## β-Ga2O3 [C2/m], C on O's site next to Zn on Ga's site, in its lowest form at each charge
DFT-HSE06 results
remark: not checked against measurements
change in formation energy at a hydrostatic volume change of -1.5% (charge +3, Fermi level at the valence band top): 144 meV
change in formation energy at a hydrostatic volume change of +1.5% (charge +3, Fermi level at the valence band top): -159 meV
change in formation energy at -2% biaxial strain in the (001) plane (charge +3, Fermi level at the valence band top): 247 meV
change in formation energy at +2% biaxial strain in the (001) plane (charge +3, Fermi level at the valence band top): -26 meV
change in formation energy at -1% strain under uniaxial stress along [100] (charge +3, Fermi level at the valence band top): 36 meV
change in formation energy at +1% strain under uniaxial stress along [100] (charge +3, Fermi level at the valence band top): -39 meV

## α-Al2O3 [R-3c, #167], La–Hf complex (La_{Al}–Hf_{Al}), most stable configuration of each charge state
DFT-HSE06 results
remark: the supercell may bias an open shell's anisotropy; not checked against measurements
change in formation energy at a hydrostatic volume change of -1.5% (charge -1, Fermi level at the valence band top): 817 meV
change in formation energy at a hydrostatic volume change of +1.5% (charge -1, Fermi level at the valence band top): -798 meV
change in formation energy at -2% biaxial strain in the (001) plane (charge -1, Fermi level at the valence band top): 1852 meV
change in formation energy at +2% biaxial strain in the (001) plane (charge -1, Fermi level at the valence band top): -1988 meV
change in formation energy at -1% strain under uniaxial stress along [100] in the most favourable orientation (charge -1, Fermi level at the valence band top): 292 meV
change in formation energy at +1% strain under uniaxial stress along [100] in the most favourable orientation (charge -1, Fermi level at the valence band top): -404 meV

## HfO2 [Pca21], Ta on Hf's site next to interstitial H, in its lowest form at each charge
DFT-HSE06 results
remark: the supercell may bias an open shell's anisotropy; not checked against measurements
change in formation energy at a hydrostatic volume change of -1.5% (charge -1, Fermi level at the valence band top): 43 meV
change in formation energy at a hydrostatic volume change of +1.5% (charge -1, Fermi level at the valence band top): -47 meV
change in formation energy at -2% biaxial strain in the (001) plane (charge -1, Fermi level at the valence band top): -179 meV
change in formation energy at +2% biaxial strain in the (001) plane (charge -1, Fermi level at the valence band top): 51 meV
change in formation energy at -1% strain under uniaxial stress along [100] (charge -1, Fermi level at the valence band top): -45 meV
change in formation energy at +1% strain under uniaxial stress along [100] (charge -1, Fermi level at the valence band top): 34 meV

## 4H-SiC, P–Mg complex (P_{Si}–Mg_{Si}), most stable configuration of each charge state
DFT-HSE06 results
remark: not checked against measurements
change in formation energy at a hydrostatic volume change of -1.5% (charge -1, Fermi level at the valence band top): 106 meV
change in formation energy at a hydrostatic volume change of +1.5% (charge -1, Fermi level at the valence band top): -106 meV
change in formation energy at -2% biaxial strain in the (001) plane (charge -1, Fermi level at the valence band top): 207 meV
change in formation energy at +2% biaxial strain in the (001) plane (charge -1, Fermi level at the valence band top): -409 meV
change in formation energy at -1% strain under uniaxial stress along [100] in the most favourable orientation (charge -1, Fermi level at the valence band top): -18 meV
change in formation energy at +1% strain under uniaxial stress along [100] in the most favourable orientation (charge -1, Fermi level at the valence band top): -114 meV

## wurtzite GaN, vacancy–Sc complex (v_{N}–Sc_{Ga}), most stable configuration of each charge state
DFT-HSE06 results
remark: not checked against measurements
change in formation energy at a hydrostatic volume change of -1.5% (charge +1, Fermi level at the valence band top): 50 meV
change in formation energy at a hydrostatic volume change of +1.5% (charge +1, Fermi level at the valence band top): -61 meV
change in formation energy at -2% biaxial strain in the (001) plane (charge +1, Fermi level at the valence band top): 209 meV
change in formation energy at +2% biaxial strain in the (001) plane (charge +1, Fermi level at the valence band top): -160 meV
change in formation energy at -1% strain under uniaxial stress along [100] in the most favourable orientation (charge +1, Fermi level at the valence band top): 51 meV
change in formation energy at +1% strain under uniaxial stress along [100] in the most favourable orientation (charge +1, Fermi level at the valence band top): -21 meV

## ordered Hf0.5Zr0.5O2 [Pc, #7], W–N complex (W_{Hf}–N_{O}), chemically ordered alloy, most stable configuration at every charge state
DFT-HSE06 results
remark: not checked against measurements
change in formation energy at a hydrostatic volume change of -1.5% (charge +1, Fermi level at the valence band top): -61 meV
change in formation energy at a hydrostatic volume change of +1.5% (charge +1, Fermi level at the valence band top): 39 meV
change in formation energy at -2% biaxial strain in the (001) plane (charge +1, Fermi level at the valence band top): -106 meV
change in formation energy at -1% strain under uniaxial stress along [100] (charge +1, Fermi level at the valence band top): 24 meV
change in formation energy at +1% strain under uniaxial stress along [100] (charge +1, Fermi level at the valence band top): -35 meV

## MgO [Fm-3m], Ga on Mg's site next to Ga on Mg's site, in its lowest form at each charge
DFT-HSE06 results
remark: the pair may not be bound; not checked against measurements
change in formation energy at a hydrostatic volume change of -1.5% (charge -2, Fermi level at the valence band top): 468 meV
change in formation energy at a hydrostatic volume change of +1.5% (charge -2, Fermi level at the valence band top): -457 meV
change in formation energy at -2% biaxial strain in the (001) plane in the most favourable orientation (charge -2, Fermi level at the valence band top): 705 meV
change in formation energy at +2% biaxial strain in the (001) plane in the most favourable orientation (charge -2, Fermi level at the valence band top): -892 meV
change in formation energy at -1% strain under uniaxial stress along [110] in the most favourable orientation (charge -2, Fermi level at the valence band top): 91 meV
change in formation energy at +1% strain under uniaxial stress along [110] in the most favourable orientation (charge -2, Fermi level at the valence band top): -343 meV

## alpha-quartz SiO2 [P3221], Mg on Si's site next to S on O's site, in its lowest form at each charge
DFT-HSE06 results
remark: not checked against measurements
change in formation energy at a hydrostatic volume change of -1.5% (charge -2, Fermi level at the valence band top): 112 meV
change in formation energy at a hydrostatic volume change of +1.5% (charge -2, Fermi level at the valence band top): -112 meV
change in formation energy at -2% biaxial strain in the (001) plane (charge -2, Fermi level at the valence band top): 320 meV
change in formation energy at +2% biaxial strain in the (001) plane (charge -2, Fermi level at the valence band top): -336 meV
change in formation energy at -1% strain under uniaxial stress along [100] in the most favourable orientation (charge -2, Fermi level at the valence band top): 28 meV
change in formation energy at +1% strain under uniaxial stress along [100] in the most favourable orientation (charge -2, Fermi level at the valence band top): -140 meV